interface of GaP with InAlP (In content 6.25%), strained to GaP (001)
functional: HSE06+SOC
ΔEc (In0.0625Al0.9375P relative to GaP): -0.568 eV
ΔEv (GaP relative to In0.0625Al0.9375P): 0.500 eV
computed band gap Eg of GaP: 2.218 eV
computed band gap Eg of In0.0625Al0.9375P: 2.150 eV

interface of In0.0625Ga0.9375P0.6875Sb0.3125 with AlGaAs (Al content 6.25%), strained to Al0.3125Ga0.6875As (001)
functional: HSE06+SOC
ΔEc (Al0.0625Ga0.9375As relative to In0.0625Ga0.9375P0.6875Sb0.3125): -0.338 eV
ΔEv (In0.0625Ga0.9375P0.6875Sb0.3125 relative to Al0.0625Ga0.9375As): 0.229 eV
computed band gap Eg of In0.0625Ga0.9375P0.6875Sb0.3125: 1.476 eV
computed band gap Eg of Al0.0625Ga0.9375As: 1.368 eV

interface of AlGaSb (Al content 31.25%) with AlSb, strained to GaSb (110)
functional: HSE06+SOC
ΔEc (AlSb relative to Al0.3125Ga0.6875Sb): 0.158 eV
ΔEv (Al0.3125Ga0.6875Sb relative to AlSb): 0.292 eV
computed band gap Eg of Al0.3125Ga0.6875Sb: 0.983 eV
computed band gap Eg of AlSb: 1.433 eV

interface of β-(Al0.25Ga0.75)2O3 with β-Al0.75In0.25GaO3, strained to β-(Al0.25Ga0.75)2O3 (001)
functional: a dielectric-dependent hybrid+SOC
ΔEc (β-Al0.75In0.25GaO3 relative to β-(Al0.25Ga0.75)2O3): 0.013 eV
computed band gap Eg of β-(Al0.25Ga0.75)2O3: 5.547 eV
computed band gap Eg of β-Al0.75In0.25GaO3: 5.583 eV